First-principles data

HSE06 run on ordered Hf0.5Zr0.5O2 (Pc, no. 7), Al–vacancy defect pair (Al_{Zr}–V_{O}), polar orthorhombic phase, Hf and Zr in alternate (001) planes, charge +2, spin 1/2, on the O site with 2 Hf and 2 Zr at a mean 2.19 Å, about C1 symmetry, nucleus: Zr with 7 O at 2.04 to 2.29 Å, 3.69 Å from the atom with the most spin finished: C_Q(⁹¹Zr) = -20.9 MHz, η = 0.70, Voronoi atomic spin population ρ = -0.001 electrons, s contribution to the site's PAW-sphere spin magnetisation = -0.001 electrons, d-projected spin magnetization within the atom's PAW sphere = -0.001 electrons
r²SCAN on HSE06 geometries run on monoclinic ZrO2 (P21/c), F on O's site next to a vacancy of O, charge 0, spin 1/2, on the O site with 4 Zr at a mean 2.21 Å and the O site with 3 Zr at a mean 2.09 Å, about C1 symmetry, nucleus: Zr with 6 O at 2.04 to 2.31 Å, 3.33 Å from the atom with the most spin (remark: not checked against measurements) finished: C_Q(⁹¹Zr) = -22.8 MHz